DFT results

A nitrogen substitutional on oxygen (N$_{\mathrm{O}}$) (next to 1 Pt and 2 Ru) in PtRuO$_{4}$ [Cmmm] (1 of 16 replaced) was studied in GGA-PBE (remark: doubtful: it includes the strain energy of another functional's geometry), where its substitutional energy equals 2.0 eV.
Ti$_{3}$ZrO$_{8}$ [P2/m] was studied in r²SCAN, where its cell length a equals 4.654 Å, its lattice constant b equals 3.041 Å and its unit-cell edge length c equals 9.328 Å.
Within GGA-PBEsol, a neutral missing oxygen atom (v$_{\mathrm{O}}$) (4-fold site) in NbZrO$_{4}$ [P$\bar{4}$m2] (24-atom cell, μ$_{i}$ = μ$_{i}$(pure element)) is found to have an E$_{f}$ of 4.7 eV.
A neutral Ge-on-Si antisite (site 1 of 4) in GeSi2N4 [Pm] (28-atom cell) was studied in HSE06@PBE, where its calculated widest gap in the density of states around E$_{F}$ equals 4.973 eV and its calculated E$_{LUMO}$ − E$_{HOMO}$ equals 4.973 eV.
Within PW91, a neutral sulfur antisite on the molybdenum site (S$_{\mathrm{Mo}}$) in a sheet of MoS$_{2}$ (in-plane strain ε$_{xx}$ = ε$_{yy}$ = +1.5%, 36 atoms per cell) is found to have an ionization potential (IP) of 5.6 eV.
CsRbPtCl6 [F-43m] was studied in RPBE, where its speed of sound (shear waves, polycrystal) equals 1.288 km/s and its Debye temperature from elastic constants equals 134.6 K.
Within GGA-PBEsol, a neutral missing tantalum atom (v$_{\mathrm{Ta}}$) in cubic TaC (Ta-rich limit, 32-atom supercell) is found to have an E$_{f}$ of 4.6 eV.
Within WC, a (001)-oriented film of NbWSi$_{4}$ (approximately 12 Å thick, with Al on the outermost Si sites) is found to have a density of electronic states g(E) within roughly 0.2 eV on either side of the Fermi level of 0.494 states/eV per atom.
the (010) GeSiO$_{4}$ surface [P2$_{1}$/c] (4.3 Å thick) was studied in GGA-PBEsol, where its surface energy per unit area equals 1.1 J/m^2.
Within PW91, the (10-10) surface of hcp Ru [P63/mmc] (7.0 Å film) is found to have a density of electronic states g(E) within roughly 0.2 eV on either side of the Fermi level of 1.384 states/eV per atom.
the (10$\bar{1}$0) NiAs-type CrSb surface [P6$_{3}$/mmc] (3.5 Å thick) was studied in GGA-PBEsol, where its density of electronic states g(E) within roughly 0.2 eV on either side of the Fermi level equals 1.094 states/eV per atom, its spin polarisation near the Fermi level equals 5.14 % and its largest atomic spin magnetic moment equals 3.450 Bohr magnetons.
the (110) TaO$_{2}$ surface [I4$_{1}$/amd] (4.3 Å thick) was studied in GGA-PBEsol, where its density of electronic states g(E) within roughly 0.2 eV on either side of the Fermi level equals 0.353 states/eV per atom.
A boron substitutional on carbon (B$_{\mathrm{C}}$) (site 1 of 3) in Ta$_{5}$ZrC$_{6}$ [P$\bar{3}$m1] (1 of 24 replaced) was studied in r²SCAN, where its substitutional energy equals 0.1 eV.
Within SevenNet-0 (machine-learned potential), a neutral missing arsenic atom (v$_{\mathrm{As}}$) (site 8 of 10) in Al$_{8}$GaInAs$_{10}$ [P1] (40-atom cell, μ$_{i}$ = μ$_{i}$(pure element)) is found to have an E$_{f}$ of 3.3 eV.
Within PET-MAD-S 1.6 (machine-learned potential), a neutral antimony antisite on the tin site (Sb$_{\mathrm{Sn}}$) in SnCdSb$_{2}$ [P3m1] (36-atom cell, μ$_{i}$ = μ$_{i}$(pure element)) is found to have an E$_{f}$ of 0.7 eV.
α-SnO [P4/nmm] ((001) biaxial strain, ε$_{∥}$ = +0.5%) was studied in DFT-LDA, where its density of electronic states g(E) within roughly 0.4 eV on either side of the Fermi level equals 0.036 states/eV per atom.
NiAs-type VP [P6$_{3}$/mmc] was studied in GGA-PBE, where its density of electronic states g(E) within roughly 0.2 eV on either side of the Fermi level equals 0.619 states/eV per atom.
Within GGA-PBE, a neutral missing indium atom (v$_{\mathrm{In}}$) in corundum-type In$_{2}$O$_{3}$ (O-rich limit, 30-atom supercell) is found to have an E$_{f}$ of 4.5 eV.
The (0001) surface of HfSn2 [P6222] (7.7 Å film) was studied in GGA-PBEsol, where its density of electronic states g(E) within roughly 0.2 eV on either side of the Fermi level equals 0.944 states/eV per atom.
Within DFT-LDA, an arsenic substitutional on antimony (As$_{\mathrm{Sb}}$) in Bi$_{5}$Sb$_{3}$ [R3m] (1 of 12 replaced) is found to have a calculated E$_{LUMO}$ − E$_{HOMO}$ of 0.000 eV.
TeSe [P4/mmm] was studied in GGA-PBEsol, where its density of electronic states g(E) within roughly 0.4 eV on either side of the Fermi level equals 0.587 states/eV per atom.
PbAg [Pm$\bar{3}$m] was studied in DFT-LDA, where its density of electronic states g(E) within roughly 0.2 eV on either side of the Fermi level equals 0.382 states/eV per atom and its average electron speed at the Fermi level equals 10.60 10⁵ m/s.
Within HSE03, ZrCl$_{4}$ [P2/c] is found to have a calculated E$_{gap}$ of 4.6 eV.
A sheet of Sb2Te3 [Pnma] (1 layer) was studied in PBE+D3(BJ), where its cleavage energy E$_{cl}$ equals 0.5 J/m^2.
CoPdNi [P3m1] was studied in MACE-MPA-0 (machine-learned potential), where its arithmetic mean of the Voigt and Reuss shear moduli equals 87.51 GPa, its Hill-averaged Young's modulus equals 227.3 GPa, its elastic tensor component C$_{11}$ equals 319.7 GPa, its elastic tensor component C$_{12}$ equals 139.2 GPa, its elastic tensor component C$_{13}$ equals 105.8 GPa and its elastic tensor component C$_{33}$ equals 351.6 GPa.
Within PET-MAD-S 1.6 (machine-learned potential), Pb5SSe2Te2 [R3m] is found to have an elastic tensor component C$_{44}$ of 36.66 GPa.
Within r²SCAN, an arsenic substitutional on selenium (As$_{\mathrm{Se}}$) (site 2 of 3) in ReMo$_{3}$S$_{5}$Se$_{3}$ [Pm] (1 of 6 replaced) (remark: doubtful) is found to have a density of electronic states g(E) within roughly 0.4 eV on either side of the Fermi level of 0.187 states/eV per atom.
Within GGA-PBE, a neutral N interstitial in HfZr2N3 [P-3m1] (24-atom cell) is found to have a largest atomic shift in the host crystal of 0.323 Å.
Within GGA-PBE, NdY [R-3m] (remark: not the ground state) is found to have a magnetic moment of 2.0 μB/atom.
the (11$\bar{2}$0) NiCoMn surface [P3m1] (3.6 Å thick) was studied in GGA-PBEsol, where its density of electronic states g(E) within roughly 0.2 eV on either side of the Fermi level equals 1.268 states/eV per atom, its spin polarisation near the Fermi level equals -52.54 % and its largest atomic spin magnetic moment equals 3.828 Bohr magnetons.
the (11$\bar{2}$0) CrAgSeTe surface [R3m] (7.5 Å thick) was studied in DFT-LDA, where its work function φ equals 4.8 eV.
Within GGA-PBE, the (010) WTaSi$_{4}$ surface [Cmmm] (11.9 Å thick) is found to have a density of electronic states g(E) within roughly 0.2 eV on either side of the Fermi level of 0.401 states/eV per atom.